Calculated properties

[r2SCAN] La2Rh5Cu2Sb in P4/mbm: volume = 17.3 Å³ per atom
[r2SCAN] orthorhombic CaCuAl2 in Cmcm: mean Bader basin volume (Ca) = 14.4 Å³, mean Bader basin volume (Cu) = 27.0 Å³, mean Bader basin volume (Al) = 17.7 Å³
[r2SCAN] Rb2Sb4O11 in C2/m: elastic constant (C46) = 3.6 GPa
[r2SCAN+rVV10] rhombohedral YScSe3 in R3: electron density of states mass = 5.7 m_e, effective density of conduction states at 300 K = 3.4e+20 per cm³, distance to the next conduction band = 0.36 eV, hole mass = 0.65 m_e, hole density of states mass = 0.89 m_e, effective density of valence states at 300 K = 2.1e+19 per cm³
[r2SCAN] tetragonal CaAgZnSn2 in I-4m2: permittivity at 633 nm (ε1) = 3.2, permittivity at 633 nm (ε2) = 17
[r2SCAN+rVV10] monoclinic RbKNa2Br4 in P2/m: distance to the next valence band = 0.00 eV
[r2SCAN] cubic TiTa2Nb in F-43m: interband ε2 (0.5 eV) = 53, interband ε2 (0.75 eV) = 41, interband ε2 (1 eV) = 23, interband ε2 (1.25 eV) = 17, interband ε2 (1.5 eV) = 12, interband ε2 (2 eV) = 11
[r2SCAN] tetragonal Hf4RuIr3 in I4/mmm: absorption of a small sphere in water (400 to 700 nm) = 15 μm²/μm³, absorption of a small sphere in water (700 to 1350 nm) = 6.0 μm²/μm³
[r2SCAN] monoclinic La2Cr2C3 in C2/m: mean Bader basin volume (La) = 20.9 Å³, mean Bader basin volume (Cr) = 9.9 Å³, mean Bader basin volume (C) = 14.4 Å³
[r2SCAN] orthorhombic Mn5Ir in Cmmm: net spin moment (with spin-orbit coupling) = 3.02 μB per formula unit
[r2SCAN + spin-orbit coupling] BaLaAgTeSe2 in Cmcm: valence spin splitting = 0.00 meV, valence spin splitting coefficient α = 0.00 eV Å, conduction spin splitting = 0.00 meV, conduction spin splitting coefficient α = 0.00 eV Å
[r2SCAN] orthorhombic Na4(AsO4)(OH) in Pnma: energy of formation = -1.75 eV per atom
[r2SCAN+rVV10] triclinic C12H12Cl4N2O2Pu in P-1: bulk modulus = 18 GPa
[r2SCAN] orthorhombic Sr2IrPdIn4 in Amm2: interband ε2 (0.5 eV) = 58, interband ε2 (0.75 eV) = 37, interband ε2 (1 eV) = 22, interband ε2 (1.25 eV) = 27, interband ε2 (1.5 eV) = 20, interband ε2 (2 eV) = 13
[r2SCAN+rVV10] C16H11BrN2O3 in P-1: electron mass (at 15° from b) = 8.2 m_e, electron mass (at 16° from the normal to the ab plane) = 35 m_e
[r2SCAN] orthorhombic TiMo in Cmmm: net moment = 0.21 μB per atom